Simulation summary

* amorphous SiO2 with 1.4 free OH per nm², etch step (*O)2SiF2 + H2O(g) → (*O)SiF2(OH) + *OH (H2O breaking the Si-O back bond; once the site has reacted with 1 HF), at the Si that starts bonded to F at 1.58, F at 1.58, O at 1.59 and O at 1.61 Å, whose 1.61 Å bond breaks, 1.45 nm² cell: HSE06-D3(BJ)//r2SCAN+rVV10 (remark: not checked against measurements; one patch of a glass that a learned potential made; one site of one small amorphous model; the surface is metastable, as it has a lower form) E_ads of the reactant (negative if bound) -0.41 eV, product energy minus the sum of the isolated reactant energies -0.81 eV
* clean Si(001)-2×1, reaction SiHCl3(g) → SiCl3* + H* (dissociative adsorption) at facing atoms of two dimer rows (bare Si and bare Si), 2.36 nm² cell: HSE06-D3(BJ)//r2SCAN+rVV10 (remark: not checked against measurements; a bare dimer is flat rather than buckled in some state) E_ads before reaction (negative = bound) -0.60 eV, E_rxn of the product vs. separated reactants -2.34 eV